Computed values

the reaction MoO(NH2)* → MoO* + NH2* on Mo/N-terminated β-Mo2N(001)
functional: harmonic transition-state theory on optB88-vdW//rev-vdW-DF2
remark: the same calculation in rev-vdW-DF2 missed its lab check on barriers
decadic logarithm of the forward rate coefficient in s⁻¹ at 200 °C: -0.6
decadic logarithm of the forward rate coefficient in s⁻¹ at 300 °C: 1.8
decadic logarithm of the forward rate coefficient in s⁻¹ at 400 °C: 3.5
base-10 logarithm of the per-site reverse rate constant in s⁻¹ at 300 °C and unit coverages: 11.6

an extra Mo atom in amorphous GeSe2, charge +2, Fermi level at mid-gap, mean over cells' lowest sites
functional: r2SCAN+rVV10 on r2SCAN geometries
remark: not checked against measurements; a learned potential made the glass; the guest binds to a flaw of the glass in some cells; the glass settled further in some cells
solution energy referenced to bulk Mo: 0.93 eV
dissolution energy with respect to a free Mo atom: -5.06 eV

Al site occupied by Ta in a stack of amorphous Al$_{2}$O$_{3}$ between two TaN(001) contacts with an extra 4.8 O per nm², 2.4 Å from the electrode's outermost atomic layer at interface 1, bonded to 4 O, 8.0×10¹³ cm⁻²
functional: LAK
remark: one site in one model
number of electrons transferred from the defect to the electrode (Bader): 0.97
q$_{B}$(Ta), the net Bader charge: 3.00 e

gas-phase DEA channel NiCl$_{2}$(AsH$_{3}$) + e⁻ → NiCl$_{2}$⁻ + AsH$_{3}$
functional: ωB97M-V//ωB97X-D3(BJ)
remark: not checked against measurements
thermochemical onset at 0 K: -2.35 eV

freestanding HfO$_{2}$ membrane with (100) faces and 6 cation layers, derived from the polar oIII polymorph (Pca2_1), polar axis c, 1×2 cell, bare, doped with 1 Al for Hf and 1 interstitial H per 51 Å² cell, dopants in the middle layers
functional: r2SCAN on r2SCAN+rVV10 geometries
remark: not checked against measurements; the doped film is only metastable
Al dopant formation energy with α-Al2O3 and H$_{2}$O as sources and monoclinic HfO$_{2}$ as sink: 0.482 eV per Al
absolute change in vacuum-level offset upon doping: 0.09 eV

(2×1) Si(100) with Cl on every dimer atom, one each, etch step (*Ge)SiCl3 → *GeCl + SiCl2(g) (SiCl2 leaving; once the site has reacted with 2 Cl2; Ge in place of two of the site's Si neighbours), 1.18 nm² supercell
functional: transition-state theory on r2SCAN+rVV10
remark: this method missed its lab check on barriers; includes the strain of a crowded layer
log10(k/s⁻¹) for barrier crossing at 25 °C: -8.7
log10(k/s⁻¹) for barrier crossing at 250 °C: 0.7
log10(k/s⁻¹) for barrier crossing at 600 °C: 5.7

isolated neutral Ti–Co atom pair, lowest-energy electronic solution found, vs. two non-interacting atoms
functional: scalar-relativistic ωB97M-V
remark: not checked against measurements
pair interaction energy at an interatomic distance of 0.5 Å: 1066.0 eV
pair interaction energy at an interatomic distance of 0.6 Å: 537.2 eV
pair interaction energy at an interatomic distance of 0.7 Å: 285.2 eV
pair interaction energy at an interatomic distance of 0.8 Å: 159.8 eV
pair interaction energy at an interatomic distance of 0.9 Å: 92.67 eV
pair interaction energy at an interatomic distance of 1 Å: 53.69 eV

monoclinic HfO$_{2}$(001)/amorphous SiO$_{2}$ stack, Si atom (bonded to 4 O at 1.61 to 1.68 Å; 3.3 Å from the defect's centre; 0.6 Å into the amorphous SiO2 from the interface) at an O vacancy with added 2 H (charge +4; 0.9 Å into the amorphous SiO2 from the interface) in a stack
functional: HSE06 ΔSCF
remark: atoms' shifts narrowly missed their lab check; one small model of the interface; includes a wider rearrangement of the stack; atoms move off their sites; the passivant doesn't stay bonded at the defect; the defect has rebonded away from its first site; the frozen core made Si's shifts 12% too large in test molecules
XPS binding-energy shift of Si 2p from the same atom's defect-free value: 0.51 eV

an antiparallel bilayer of ZrSe2 in AbC AcB stacking, at -2% biaxial strain, sites lettered from the bottom, anions in capitals
functional: rev-vdW-DF2
remark: not checked against measurements; rough, as the gap is nearly or fully closed
valence-band maximum (VBM) vs. vacuum above the slab: -5.456 eV
conduction band edge E$_{c}$ relative to the vacuum level on the upper side: -5.404 eV

amorphous In-Ga-Zn-O (In:Ga:Zn = 2:2:1), In atom (bonded to 5 O; to 6 O without the defect; 2.63 Å from the defect) at interstitial H (charge -1; as H on metal; nearest metals Zn at 1.6 Å, In at 2.3 Å, In at 2.6 Å, Ga at 3.4 Å and In at 3.6 Å)
functional: r2SCAN
remark: such values missed their lab check, which had only other elements; a learned potential made the glass; usually not the lowest form at this charge
indium-115 quadrupolar coupling C_Q: 222 MHz
electric-field-gradient (EFG) asymmetry η: 0.88

gaseous Al(NEt2)2, name: bis(diethylamido)aluminium
functional: binary-encounter-Bethe (BEB) theory on Hartree-Fock orbitals with an ωB97M-V threshold
remark: not checked against measurements
maximum total EI cross section: 28.8 Å²
electron energy at the ionization cross section maximum: 74 eV

amorphous In-Ga-Zn-O (In:Ga:Zn = 1:3:6), O atom (bonded to 1 Ga and 3 Zn at 1.84 to 2.07 Å), melt-quench model no. 3, without defects
functional: r2SCAN
remark: such values missed their lab check; a learned potential made the glass
C_Q (e²qQ/h) of ¹⁷O: -1.97 MHz
electric-field-gradient (EFG) asymmetry η: 0.87

α-quartz silica in P3$_{2}$21, palladium incorporated on the silicon sublattice, global-minimum configuration found for each charge state
functional: r2SCAN
remark: not checked against measurements
Ω$_{rel}$ for q = +1 with E$_{F}$ at the valence-band maximum: -0.2 Å³
relaxation volume ΔV$_{rel}$ of the +1 charge state, Fermi energy at the conduction band edge: 14.8 Å³

isolated neutral Ag–Sb atom pair, lowest-energy electronic solution found, vs. two non-interacting atoms
functional: scalar-relativistic ωB97M-V
remark: not checked against measurements
pair interaction energy at an interatomic distance of 2.4 Å: -1.431 eV

gas-phase dissociation EtCHO → C2H5 + HCO, parent molecule: propanal
functional: PBE0-D3(BJ)//ωB97X-D3(BJ)
remark: not checked against measurements
0 K bond dissociation energy: 3.48 eV

CH$_{3}$NC(CH$_{3}$)N* on mixed Ru/Si-terminated RuSi(110) (CsCl structure)
functional: optB88-vdW//rev-vdW-DF2
remark: the same calculation in rev-vdW-DF2 missed its lab check
formation energy referenced to gas-phase CH$_{4}$, NH$_{3}$ and H$_{2}$: 2.96 eV

gas-phase reaction Si(NMe2)2(OiPr)2 → Si(NMe2)2(OiPr) + OiPr
functional: ωB97M(2)//PBE0-D3(BJ)
remark: not checked against measurements
DH_298 (bond dissociation enthalpy): 524.4 kJ mol⁻¹

antipolar orthorhombic (Pbca) Hf0.5Zr0.5O2 with La on 6.25% of the cation sites and compensating vacancies on 1.56% of the O sites, clamped to the polar phase's (111) plane at 0% biaxial strain, in its own lowest orientation, one quasi-random Hf15Zr15La2O63 cell
functional: HSE06 on r2SCAN+rVV10 geometries
remark: not checked against measurements
HOMO energy relative to the polar Pca2_1 film, anion-aligned: -0.04 eV
conduction band minimum relative to that of the polar Pca21 film (aligned at the anions): 0.10 eV

reaction Ru(cyclo[CH2CHCHCHCHCH])(cymene)* → Ru(cymene)* + cyclo[CH2CHCHCHCHCH]* on Ru(10-11), cymene: p-cymene
functional: RPBE//rev-vdW-DF2
remark: this method puts whole depositions too far uphill
reaction energy at infinite separation of the adsorbed species: -1.51 eV

isolated neutral P–Rh atom pair, different orbitals for different spins, lowest state found
functional: scalar-relativistic ωB97M-V
remark: unlike r2SCAN's
N$_{α}$ − N$_{β}$ at R = 0.7 Å: 0.00
N$_{α}$ − N$_{β}$ at R = 1.3 Å: 0.00

amorphous In-Ga-Zn-O (In:Ga:Zn = 2:1:1), In atom (bonded to 6 O at 2.13 to 2.32 Å), melt-quench model no. 6, without defects
functional: r2SCAN
remark: such values missed their lab check, which had only other elements; a learned potential made the glass
indium-115 quadrupolar coupling C_Q: 149 MHz
electric-field-gradient (EFG) asymmetry η: 0.71

amorphous In-Zn-O with In:Zn = 5:1, O atom (bonded to 3 In; 3.91 Å from the defect) at interstitial H (charge -1; as a hydroxyl; nearest metals Zn at 2.4 Å, Zn at 2.5 Å, In at 2.7 Å, In at 2.7 Å and In at 3.5 Å)
functional: r2SCAN
remark: not checked against measurements; a learned potential made the glass; it may ionize in a larger cell; metals trap two of the electrons, and in HSE06 such forms are almost never as stable as charge +1; includes a lasting rearrangement of the glass; without the cell's charged background, about 0.2 eV higher per unit of positive charge; with the core hole its sign may differ
O 1s binding energy shift in the initial-state approximation, relative to the O mean in the pristine film: -0.22 eV
initial-state ΔBE(O 1s) vs. the same atom without the defect: -0.11 eV

Cl-covered Pt(111) (3.7 Cl atoms per nm² on the terrace), etch step *PtCl2 + *Cl → PtCl3(g) (the Pt is an adatom, and takes Cl from the terrace), 1.07 nm² supercell
functional: RPBE//r2SCAN+rVV10
remark: not checked against measurements; its electronic state is in doubt
ΔE‡: 0.41 eV
barrier for the reverse step, starting from the adsorbed products: 0.85 eV

cyclo-CH(O)CHCHCHCHCH adsorption structure on Mo(111)
functional: RPBE//rev-vdW-DF2
remark: the same calculation in rev-vdW-DF2 missed its lab check
formation energy referenced to gas-phase H$_{2}$O, CH$_{4}$ and H$_{2}$: 6.84 eV

porous methylated silica glass (SiCOH) containing two CH3 groups per three Si (modeled by Si$_{27}$C$_{18}$O$_{45}$H$_{54}$), reaction Si-CH3 + HF → Si-F + CH4 of one molecule with one Si-CH3 bond, once the molecule has reacted with one 1.84 Å bond taken as typical, where the attacked silicon was bonded to 3 O and 1 C and the departing carbon to 3 H and 1 Si, making angles of 111°, 111° and 111° with the bond
functional: r2SCAN+rVV10
remark: the glass is a bond-switching model
Si–F distance (attacked atom to the molecule's F): 1.59 Å

antipolar orthorhombic (Pbca) HfO2 with Al on 6.25% of the cation sites and compensating vacancies on 1.56% of the O sites, with the dopants filling adjacent cation planes in turn, normal to the polar phase's c axis, Hf$_{30}$Al$_{2}$O$_{63}$ supercell, cell shape and volume relaxed to zero stress
functional: r2SCAN+rVV10
V per cation: 32.51 Å³

the gas-phase ligand exchange Ga(CH3)3 + SiH2Cl2 → GaH(CH3)2 + SiHCl2CH3
functional: PW6B95-D3(BJ)//ωB97X-D3(BJ)
remark: not checked against measurements
ΔH$_{r}$(T = 298 K): -26.4 kJ mol⁻¹

gas-phase dissociation HfCp2⁻ → HfCp⁻ + Cp
functional: ωB97M-V//ωB97X-D3(BJ)
remark: not checked against measurements; more diffuse functions might bind the anion more
dissociation energy at 0 K: 4.37 eV

*CH$_{3}$C(N)CHO + *O → *CH$_{3}$C(N)CO + *OH on Cu(111)
functional: harmonic transition-state theory on r2SCAN+rVV10//rev-vdW-DF2
remark: the same calculation in rev-vdW-DF2 missed its lab check on barriers
common logarithm of the rate constant of the forward reaction in s⁻¹ per site, at 200 °C and unit coverages: 1.7
common logarithm of the rate constant of the forward reaction in s⁻¹ per site, at 300 °C and unit coverages: 3.9
common logarithm of the rate constant of the forward reaction in s⁻¹ per site, at 400 °C and unit coverages: 5.5
base-10 logarithm of the per-site reverse rate constant in s⁻¹ at 300 °C and unit coverages: 3.2

aluminum nitride, carbon–vacancy complex (C$_\text{N}$–V$_\text{N}$), net charge +2 e
functional: r2SCAN
Bader partial charge q on one nitrogen atom lying 3.9 Å from the defect center: -2.39 e
Bader partial charge q on one aluminum atom lying 3.9 Å from the defect center: 2.37 e
average Bader charge of 2 N atoms 4.1 Å from the defect center: -2.39 e
Bader partial charge q on one aluminum atom lying 4.4 Å from the defect center: 2.40 e
Bader partial charge q on one nitrogen atom lying 4.4 Å from the defect center: -2.40 e
Bader partial charge q on one nitrogen atom lying 6.1 Å from the defect center: -2.43 e

SiCl2F2 adsorbed on Co/Si-terminated CoSi(100)
functional: detailed balance with unit sticking on rev-vdW-DF2
remark: this method missed its lab check on binding energies; an adsorbed state has a lower form, perhaps behind a barrier
base-10 logarithm of the desorption rate constant in s⁻¹ at 200 °C: 11.6
base-10 logarithm of the desorption rate constant in s⁻¹ at 300 °C: 12.3
base-10 logarithm of the desorption rate constant in s⁻¹ at 400 °C: 12.8

gas-phase reaction HfCp2Cl2 + Si(OH)2(OSiH3)2 → Hf(OSi(OH)(OSiH3)2)CpCl2 + CpH, second reactant: a molecular model of a geminal silanol; surface modeled: silica
functional: transition-state theory with Eckart tunneling on r2SCAN-D4//ωB97X-D3(BJ)
remark: not checked against measurements
log10 rate constant (cm3 molecule-1 s-1, 100 °C, high-P limit): -20.8
log10 rate constant (cm3 molecule-1 s-1, 200 °C, high-P limit): -20.2
log10 rate constant (cm3 molecule-1 s-1, 300 °C, high-P limit): -19.8
log10 rate constant (cm3 molecule-1 s-1, 400 °C, high-P limit): -19.4